DFT results

Within DFT-r2SCAN, Gd2Si (I4/mcm) is found to have a largest atomic magnetic moment of 7.47 μ_B, a magnetization of 2.46 T, an absolute value of the spin polarization at E$_{F}$ of 1 % and a magnetic energy difference ΔE = E$_{other}$ − E$_{FM}$ (lowest-energy other order) of 54 meV per magnetic atom.

ScNb$_{2}$O$_{6}$ (No. 14) was studied in DFT-r2SCAN, where its largest atomic magnetic moment equals 0.31 μ_B, its magnetization equals 0.11 T, its absolute value of the spin polarization at E$_{F}$ equals 72 % and its magnetic energy difference ΔE = E$_{other}$ − E$_{FM}$ (lowest-energy other order) equals 13 meV per magnetic atom.

WCo$_{3}$ (No. 187) was studied in DFT-r2SCAN, where its largest atomic magnetic moment equals 1.98 μ_B, its magnetization equals 0.00 T, its absolute value of the spin polarization at E$_{F}$ equals 0.00 % and its magnetic energy difference ΔE = E$_{other}$ − E$_{FM}$ (lowest-energy other order) equals -5 meV per magnetic atom.

Within DFT-r2SCAN, NiV9O15 (P-1) (remark: the magnetic order is undecided) is found to have a largest atomic magnetic moment of 1.50 μ_B, a magnetization of 0.71 T, an absolute value of the spin polarization at E$_{F}$ of 100 % and a magnetic energy difference ΔE = E$_{other}$ − E$_{FM}$ (lowest-energy other order) of -23 meV per magnetic atom.

FePd$_{6}$Au (No. 123) was studied in DFT-r2SCAN, where its largest atomic magnetic moment equals 3.56 μ_B, its magnetization equals 0.52 T, its absolute value of the spin polarization at E$_{F}$ equals 58 % and its magnetic energy difference ΔE = E$_{other}$ − E$_{FM}$ (lowest-energy other order) equals 25 meV per magnetic atom.

ZrFe$_{4}$Si$_{2}$ (No. 58) was studied in DFT-r2SCAN, where its largest atomic magnetic moment equals 2.58 μ_B, its magnetization equals 1.15 T, its absolute value of the spin polarization at E$_{F}$ equals 4 % and its magnetic energy difference ΔE = E$_{other}$ − E$_{FM}$ (lowest-energy other order) equals 4 meV per magnetic atom.

Within DFT-r2SCAN, cubic perovskite BaMoO$_{3}$ is found to have a largest atomic magnetic moment of 0.82 μ_B, a magnetization of 0.00 T, an absolute value of the spin polarization at E$_{F}$ of 0.00 % and a magnetic energy difference ΔE = E$_{other}$ − E$_{FM}$ (lowest-energy other order) of -112 meV per magnetic atom.

Within DFT-r2SCAN, φ-Mn$_{3}$Al$_{10}$ is found to have a largest atomic magnetic moment of 2.35 μ_B, a magnetization of 0.00 T, an absolute value of the spin polarization at E$_{F}$ of 0.00 % and a magnetic energy difference ΔE = E$_{other}$ − E$_{FM}$ (lowest-energy other order) of -35 meV per magnetic atom.

Within r2SCAN0, Hf$_{7}$NbO$_{16}$ (No. 1) (remark: the magnetic order is undecided) is found to have a largest atomic magnetic moment of 0.47 μ_B, a magnetization of 0.04 T and a magnetic energy difference ΔE = E$_{other}$ − E$_{FM}$ (lowest-energy other order) of 0.0 meV per magnetic atom.

Within DFT-r2SCAN, C14 TiMn$_{2}$ is found to have a largest atomic magnetic moment of 2.88 μ_B, a magnetization of 0.00 T and an absolute value of the spin polarization at E$_{F}$ of 0.00 %.

Within r2SCAN+U, Ba$_{3}$Fe$_{2}$O$_{6}$ (No. 148) is found to have a largest atomic magnetic moment of 3.67 μ_B, a magnetization of 0.00 T and a magnetic energy difference ΔE = E$_{other}$ − E$_{FM}$ (lowest-energy other order) of -172 meV per magnetic atom.

Within DFT-r2SCAN, Cd$_{3}$IrO$_{6}$ (No. 148) is found to have a largest atomic magnetic moment of 1.12 μ_B, a magnetization of 0.00 T and a magnetic energy difference ΔE = E$_{other}$ − E$_{FM}$ (lowest-energy other order) of -71 meV per magnetic atom.

Ni$_{2}$Pd$_{13}$ (No. 2) was studied in DFT-r2SCAN, where its largest atomic magnetic moment equals 1.26 μ_B, its magnetization equals 0.36 T, its absolute value of the spin polarization at E$_{F}$ equals 72 % and its magnetic energy difference ΔE = E$_{other}$ − E$_{FM}$ (lowest-energy other order) equals 68 meV per magnetic atom.

Within r2SCAN+rVV10, Pa$_{2}$VS$_{6}$ (No. 12) is found to have a largest atomic magnetic moment of 2.05 μ_B, a magnetization of 0.00 T and a magnetic energy difference ΔE = E$_{other}$ − E$_{FM}$ (lowest-energy other order) of -32 meV per magnetic atom.

RhTa$_{11}$N$_{12}$ (No. 5) was studied in DFT-r2SCAN (remark: the magnetic order is undecided), where its largest atomic magnetic moment equals 0.52 μ_B, its magnetization equals 0.00 T and its absolute value of the spin polarization at E$_{F}$ equals 0.00 %.

NiMn2S4 (Fd-3m) was studied in DFT-r2SCAN, where its largest atomic magnetic moment equals 3.57 μ_B, its magnetization equals 0.59 T, its absolute value of the spin polarization at E$_{F}$ equals 100 % and its magnetic energy difference ΔE = E$_{other}$ − E$_{FM}$ (lowest-energy other order) equals 67 meV per magnetic atom.